Task: estimate the r²SCAN shifted to the HSE06 gap result for Sn2Pt2TaSc [Pmn2_1].
Answer: refractive index at long wavelengths 3.96, electronic permittivity 15.7, refractive index at 589 nm 5.61, birefringence at long wavelengths 0.011, birefringence at 589 nm 0.467 and onset of direct absorption at 1 per μm 1.81 eV

Task: estimate the r²SCAN shifted to the HSE06 gap with spin–orbit coupling result for PaSc2IO8 [Cmmm].
Answer: refractive index at long wavelengths 2.27, electronic permittivity 5.17, refractive index at 589 nm 2.37, birefringence at long wavelengths 0.226, birefringence at 589 nm 0.243 and Abbe number 16

Task: estimate the r²SCAN shifted to the HSE06 gap with spin–orbit coupling result for Al4PbO7 [Pmn2_1].
Answer: refractive index at long wavelengths 1.74, electronic permittivity 3.03, refractive index at 589 nm 1.77, birefringence at long wavelengths 0.021, birefringence at 589 nm 0.024 and Abbe number 35

Task: estimate the r²SCAN+U shifted to the HSE06 gap result for CoBaO2Cl [Cmcm].
Answer: refractive index at long wavelengths 1.83, electronic permittivity 3.36, refractive index at 589 nm 1.88, birefringence at long wavelengths 0.276, birefringence at 589 nm 0.319 and Abbe number 24

Task: estimate the r²SCAN+rVV10 shifted to the HSE06 gap result for OsBr2Cl2 [Cmmm].
Answer: refractive index at long wavelengths 2.42, electronic permittivity 5.85, refractive index at 589 nm 2.79, birefringence at long wavelengths 0.238, birefringence at 589 nm 0.361 and onset of direct absorption at 1 per μm 2.01 eV

Task: estimate the r²SCAN shifted to the HSE06 gap result for Ga2BaGe2O8 [P2_1/c].
Answer: refractive index at long wavelengths 1.66, electronic permittivity 2.77, refractive index at 589 nm 1.68, birefringence at long wavelengths 0.011, birefringence at 589 nm 0.012 and Abbe number 50

Task: estimate the r²SCAN shifted to the HSE06 gap result for Al3NaRb2F12 [P2_1/m].
Answer: refractive index at long wavelengths 1.38, electronic permittivity 1.90, refractive index at 589 nm 1.38, birefringence at long wavelengths 0.003, birefringence at 589 nm 0.003 and Abbe number 130

Task: estimate the r²SCAN+rVV10 shifted to the HSE06 gap result for Cs2Y2UTe6 [C2/m].
Answer: refractive index at long wavelengths 2.40, electronic permittivity 5.75, refractive index at 589 nm 2.67, birefringence at long wavelengths 0.205, birefringence at 589 nm 0.402 and onset of direct absorption at 1 per μm 2.33 eV

Q: What does r²SCAN shifted to the HSE06 gap with spin–orbit coupling give for C4H10I3NOPb [P2_12_12_1]?
A: The refractive index at long wavelengths is 2.09, the electronic permittivity is 4.37, the refractive index at 589 nm is 2.23, the birefringence at long wavelengths is 0.135, the birefringence at 589 nm is 0.193 and the Abbe number is 8.6.

Task: estimate the r²SCAN+U shifted to the HSE06 gap result for FeCaF4 [I4/mcm].
Answer: refractive index at long wavelengths 1.52, electronic permittivity 2.30, refractive index at 589 nm 1.53, birefringence at long wavelengths 0.005, birefringence at 589 nm 0.005 and Abbe number 74

Q: What does r²SCAN+U shifted to the HSE06 gap give for ULi2Cl6 [P-31m]?
A: The refractive index at long wavelengths is 1.80, the electronic permittivity is 3.22, the refractive index at 589 nm is 1.83, the birefringence at long wavelengths is 0.005, the birefringence at 589 nm is 0.006 and the Abbe number is 32.

Task: estimate the r²SCAN shifted to the HSE06 gap result for TlLi2IO6 [R3].
Answer: refractive index at long wavelengths 2.07, electronic permittivity 4.30, refractive index at 589 nm 2.17, birefringence at long wavelengths 0.008, birefringence at 589 nm 0.023 and onset of direct absorption at 1 per μm 2.99 eV

Q: What does r²SCAN+U shifted to the HSE06 gap give for RuCoBiSrO6 [Pc]?
A: The refractive index at long wavelengths is 2.61, the electronic permittivity is 6.84, the refractive index at 589 nm is 3.06, the birefringence at long wavelengths is 0.077, the birefringence at 589 nm is 0.180 and the onset of direct absorption at 1 per μm is 2.23 eV.

Q: What does r²SCAN+rVV10 shifted to the HSE06 gap give for AlKCs2Sb2 [Ibam]?
A: The refractive index at long wavelengths is 2.62, the electronic permittivity is 6.86, the refractive index at 589 nm is 3.31, the birefringence at long wavelengths is 0.143, the birefringence at 589 nm is 0.168 and the onset of direct absorption at 1 per μm is 1.96 eV.

Q: What does r²SCAN+rVV10 shifted to the HSE06 gap give for CsTlTe [C2/m]?
A: The refractive index at long wavelengths is 2.52, the electronic permittivity is 6.34, the refractive index at 589 nm is 3.05, the birefringence at long wavelengths is 0.107, the birefringence at 589 nm is 0.437 and the onset of direct absorption at 1 per μm is 1.92 eV.

Task: estimate the r²SCAN+U shifted to the HSE06 gap result for FeF3 [P6/mmm].
Answer: refractive index at long wavelengths 1.49, electronic permittivity 2.23, refractive index at 589 nm 1.51, birefringence at long wavelengths 0.018, birefringence at 589 nm 0.020 and Abbe number 31
Measurements on FeF3 (rhombohedral, R-3c) find a refractive index of 1.54 (single crystal, at 525 nm).